Computed values

At the HSE06 level, Ga-site Sr (Sr_Ga) in monoclinic Ga₂O₃ (charge +1, spin 1, on the Ga site with 6 O at a mean 2.00 Å, about Cs symmetry, nucleus: Ga with 6 O at 1.92 to 2.07 Å, 3.24 Å from the atom with the most spin, mean of 2 alike) (remark: a lower, rearranged state exists; the isotropic part lacks core polarization) shows a principal ⁶⁹Ga hyperfine value (smallest in size) of -15.1 MHz, a principal ⁶⁹Ga hyperfine value (middle in size) of -15.6 MHz and a principal ⁶⁹Ga hyperfine value (largest in size) of -15.9 MHz.

At the HSE06 ΔSCF on r²SCAN+rVV10 geometries level, a Co atom (in CHCoO2; bonded to 2 O and C, and to 2 O of the surface) of the adsorbed product of the step O-Co(C5H5)* + HCOOH → O-Co(O2CH)* + CpH (earlier: CoCp2 binds at O-H and loses Cp as CpH) on α-cristobalite SiO2(101) with 4.9 single silanols per nm² (coverage 0.61 per nm²) (remark: its lab check passed, but had no case like this; its calibration, in a metal, may not carry over; the product may have lower forms; less sure, as electrons probably drifted into a level that the hole pulls down; about the mean of a spin-split line; functionals disagree widely; less sure for a transition metal in a compound) shows a core-level Co 2p3/2 binding energy (from the vacuum level of the adsorbate-free surface, calibrated to one measured line) of 789.00 eV.

According to binary-encounter-Bethe (BEB) theory on G0W0 levels//ωB97X-D3(BJ), gaseous SiH3(dmae) (name: (2-dimethylaminoethoxy)silane) (remark: not checked against measurements) has an electron-impact ionization rate coefficient (Maxwellian electrons, kT = 2 eV) of 4.2e-16 m³/s, an electron-impact ionization rate coefficient (Maxwellian electrons, kT = 3 eV) of 3.5e-15 m³/s, an electron-impact ionization rate coefficient (Maxwellian electrons, kT = 5 eV) of 2.4e-14 m³/s and an electron-impact ionization rate coefficient (Maxwellian electrons, kT = 10 eV) of 1.3e-13 m³/s.

According to DLPNO-CCSD(T)/CBS//B3LYP-D4 plus ωB97M-V/SMD solvation, the reaction SiF₃-SiH₂PH₂ + OH⁻ in water that cleaves the Si-Si bond (cluster model of P-doped silicon) (3 further explicit waters, etchant at 1 mol/L, an alternative to the lowest path found, associative path) (remark: this method missed its lab check; rough, as a constrained structure stands in for a saddle) has a Gibbs energy barrier at 25 °C (largest rise from the reactants or any minimum reached first) of 70.1 kJ/mol.

According to DD-r²SCAN, the complex formed by As-site C and a Ga-on-As antisite defect (C_As–Ga_As) in ZB GaAs (in its lowest form at each charge) (remark: the spin is unsure) has a relaxation volume (charge +1, Fermi level at the valence band top) of -17.1 Å³, a relaxation volume (charge +1, Fermi level at the conduction band bottom) of 1.1 Å³, a slope of the formation energy with tensile biaxial strain in the (001) plane (charge +1, Fermi level at the valence band top, minimum over orientations) of 56 meV/%, a slope of the formation energy with tensile biaxial strain in the (001) plane (charge +1, Fermi level at the valence band top, maximum over orientations) of 109 meV/%, a slope of the formation energy with tensile strain under uniaxial stress along [110] (charge +1, Fermi level at the valence band top, minimum over orientations) of -21 meV/% and a slope of the formation energy with tensile strain under uniaxial stress along [110] (charge +1, Fermi level at the valence band top, maximum over orientations) of 76 meV/%.

According to HSE06 ΔSCF, an O atom (bonded to 2 Hf at 2.05 to 2.59 Å and 2 Zr at 2.08 to 2.12 Å; 2.8 Å from the defect's centre; 2.9 Å into the orthorhombic Hf0.5Zr0.5O2 from the interface) at an O vacancy (charge 0; 4.5 Å into the orthorhombic Hf0.5Zr0.5O2 from the interface) in a stack of orthorhombic Hf0.5Zr0.5O2(100) on amorphous SiO2 (remark: atoms' shifts narrowly missed their lab check; one small model of the interface; the alloy is an ordered stand-in) has a core-level O 1s binding-energy shift (relative to the mean line inside the orthorhombic Hf0.5Zr0.5O2 without the defect) of 0.10 eV.

According to harmonic transition-state theory on RPBE//rev-vdW-DF2, the NH₃* + Cl* → NH₂* + HCl* step on the (110) surface of RuAl with mixed Al/Ru termination has a log10 of the forward rate constant in s⁻¹ (200 °C, per site at unit coverages) of -3.6, a log10 of the forward rate constant in s⁻¹ (300 °C, per site at unit coverages) of -0.8, a log10 of the forward rate constant in s⁻¹ (400 °C, per site at unit coverages) of 1.2 and a log10 of the backward rate constant in s⁻¹ (300 °C, per site at unit coverages) of 10.6.

According to HSE06 ΔSCF on r²SCAN+rVV10 geometries, a surface O atom (bonded to 3 Hf; 3.2 Å below the adsorbate-free surface's top heavy atom; one of 2 alike) beside intact adsorbed Hf(NEtMe)4 on fluorinated monoclinic HfO₂(1̄11) surface (18.3 F/nm²) (coverage 0.76 per nm²) (remark: its lab check passed, but had no case like this; the surface is metastable, as it has a lower form; a bond of the surface opens) has a core-level O 1s binding energy (from the vacuum level of the adsorbate-free surface, calibrated to one measured line) of 537.79 eV and a core-level O 1s binding-energy shift (relative to the substrate's own line) of -0.15 eV.

According to r²SCAN+rVV10 with HSE06 band edges, the Na interstitial (Naᵢ) in tetragonal GaAlSb₂ (space group P4̄m2) (an ordered alloy, in the growth that favours it most, with chemical potentials relative to the elements of -0.78 eV for Na) (remark: a lower state may be missing; not checked against measurements) has a formation energy with Fermi level at valence band top (charge +1) of 0.23 eV and a formation energy with Fermi level in mid gap of 0.77 eV.

According to HSE06, B on C's site next to S on C's site in 4H-SiC (space group P63mc) (in its lowest form at each charge) (remark: its two charges lie on unlike sites or axes; not checked against measurements) has a transition level above valence band (+1/0) of 2.86 eV, a pressure coefficient of the transition level's height above the valence band (+1/0) of 5 meV/GPa and a pressure coefficient of the transition level's depth below the conduction band (+1/0) of -2 meV/GPa.

According to LDA, an antiparallel bilayer of MgBr2 on GaSe sliding from AbbA BaC to AbbA CbA stacking (sites lettered from the bottom, anions in capitals, strained to a common lattice) (remark: not checked against measurements) has a peak interlayer shear stress (out of AbbA CbA stacking) of 227 MPa.

According to r2SCAN, Al-site Ru (Ru_Al) in monoclinic Al₇BN₈ (space group Cm) (an ordered alloy, on the 4b site with 4 N neighbours at a mean 1.90 Å) has a distance from the Ru atom to its nearest neighbour, N (charge 0) of 2.00 Å, a displacement of the Ru atom from the lattice site (charge 0) of 0.25 Å, a distance from the Ru atom to its nearest neighbour, N (charge -1) of 2.10 Å and a displacement of the Ru atom from the lattice site (charge -1) of 0.35 Å.

According to r²SCAN on HSE06 geometries, the complex formed by Al-site Ca and Al-site Si (Ca_Al–Si_Al) in α-Al₂O₃ (charge -1, spin 1/2, about C1 symmetry, nucleus: Al with 6 O at 1.83 to 2.02 Å, 3.43 Å from the atom with the most spin) (remark: this charge is never the stable one) has a quadrupole coupling eQVzz/h of ²⁷Al of 2.78 MHz and a net spin on the atom (in its Voronoi cell) of 0.008 electrons.

According to r2SCAN, interstitial N in VSi2 (space group P6222) (under 1 bar each of NH3 and H2, if no compound forms) (remark: not checked against measurements) has a log10 of the solubility in N atoms per host atom (100 °C) of -31.9, a log10 of the solubility in N atoms per host atom (400 °C) of -17.3 and a log10 of the solubility in N atoms per host atom (800 °C) of -10.3.

According to PBEsol, intragranular diffusion of F in bulk Mo (remark: the same calculation in r2SCAN missed its lab check) has an energy of the substitutional F above the most stable state of F there of 0.00 eV and an energy of the interstitial F above the most stable state of F there of 0.41 eV.

At the r²SCAN molecular dynamics level, one impact of a neutral 50 eV Ar atom on adsorbate-free Si₀.₅Ge₀.₅(100) with p(2×2) dimer buckling (incident along the normal, on a line that passes 0.68 Å from Ge 4.4 Å below the top and 1.25 Å from Si 5.8 Å below the top, slab at 0 K, depths below the host's highest atom, negative above it) (remark: one trajectory, not a mean) shows a kinetic energy of the projectile (at 0.8 fs) of 50.04 eV, a kinetic energy of the projectile (at 5 fs) of 50.00 eV, a kinetic energy of the projectile (at 9.2 fs) of 49.74 eV, a kinetic energy of the projectile (at 13.4 fs) of 48.90 eV, a kinetic energy of the projectile (at 17.7 fs) of 47.20 eV and a kinetic energy of the projectile (at 22 fs) of 45.24 eV.

According to ωB97M-V//ωB97X-D3(BJ), the reaction of MoCl₃F₃ with HCl to form MoCl₄F₂ and HF in the gas phase (remark: this method missed its lab check on activation energies) has an activation enthalpy at 298 K (from separated reactants, singlet path) of 74.8 kJ/mol.

At the rev-vdW-DF2//r²SCAN+rVV10 level, the etch step H(g) → H (on the site's neighbour N), with the surface's Si-N parted (the first reaction of H• near the Si-N back bond of (*N)2SiF2; once the site has reacted with 1 HF) on a-Si₃N₄ slab carrying 4.3 F and 4.3 NH per nm² of surface (near the site: one N that starts bonded to Si at 1.72, Si at 1.74 and Si at 1.77 Å, 1.16 nm² cell) (remark: not checked against measurements; one patch of a glass that a learned potential made; one site of one small amorphous model; the surface is metastable, as it has a lower form) shows an adsorption energy before reaction (negative if bound) of -0.11 eV.

According to ωB97M-V/SMD//B3LYP-D4 with no outer waters, the aqueous species Zr(H₃SiO₄)₂(OH)₃(H₂O)⁻ (distorted octahedral, singlet, ligand bound by 2 O, protonated at O ×6; ligand, in any protonation state: silicate) has a HOMO energy of -10.478 eV, a LUMO energy (may be a diffuse state) of 0.556 eV, a continuum solvation energy of -341.5 kJ/mol and a dipole moment (about the center of mass) of 11.91 D.

According to transition-state theory on RPBE with rev-vdW-DF2's prefactor, a single Pd adatom on θ-TaN(0001), with a full layer of NH in the places of the next N (remark: the same calculation in r2SCAN+rVV10 missed its lab check on barriers; an idealized termination; only a scale, as the barrier is under 3 kT) has a rate per path of hopping in the easiest direction (25 °C) of 3.4e+11 s⁻¹, a rate per path of hopping in the easiest direction (100 °C) of 4.4e+11 s⁻¹, a rate per path of hopping in the easiest direction (250 °C) of 6e+11 s⁻¹ and a rate per path of hopping in the easiest direction (400 °C) of 7.1e+11 s⁻¹.

According to HSE06 on r²SCAN geometries, an H atom (of a hydroxyl; nearest O at 0.993 and 1.73 Å; its O has Zn at 2.04 Å (which has 5 O), Zn at 2.15 Å (3 O), In at 2.51 Å (6 O)) at interstitial H (charge -1; as a hydroxyl; nearest metals Zn at 2.2 Å, Zn at 2.4 Å, Zn at 2.5 Å, In at 3.0 Å and In at 3.1 Å) in amorphous multicomponent oxide with In, Ga and Zn cations in a mole ratio of 3:2:1 (remark: such values missed their lab check, which had only other elements; a learned potential made the glass; the structure isn't a minimum in HSE06; it may ionize in a larger cell; metals trap two of the electrons, and in HSE06 such forms are almost never as stable as charge +1) has a quadrupole coupling C_Q of ²H of 0.217 MHz and a field-gradient asymmetry η of 0.08.

According to r²SCAN-D4/SMD//B3LYP-D4 with 12 explicit outer waters, the reaction of [Hf(C₂O₄)(OH)₄]²⁻ with C₂H₂O₄ in water to give [Hf(C₂O₄)₂(OH)₂(H₂O)]²⁻ and H₂O (ligand, in any protonation state: oxalate) (remark: not checked against measurements, and ωB97M-V/SMD's mean absolute error on binding constants is 2.5 log units) has a log10 of the equilibrium constant at 25 °C of 16.6.

At the binary-encounter-Bethe (BEB) theory on G0W0 levels//ωB97X-D3(BJ) level, gaseous RuCpH(CO)2 (name: dicarbonyl(cyclopentadienyl)hydridoruthenium) (remark: not checked against measurements) shows a peak total electron-impact ionization cross section of 24.0 Å² and an electron energy at the peak of the ionization cross section of 78 eV.

At the HSE06 on r²SCAN+rVV10 geometries level, 2H-MoSe₂ (P63/mmc) substitutionally doped with silicon to 6.7×10²⁰ cm⁻³ (2.08% of the selenium sites) (bulk layered crystal, periodic array of neutral dopants, at the undoped r2SCAN+rVV10 lattice, no spin-orbit coupling) (remark: not checked against measurements) shows a shift on doping of the lowest level into which the conduction band edge splits of -0.048 eV, a spectral weight of the lowest level into which the conduction band edge splits of 37 %, a shift on doping of the second-lowest level into which the conduction band edge splits of 0.042 eV and a spectral weight of the second-lowest level into which the conduction band edge splits of 48 %.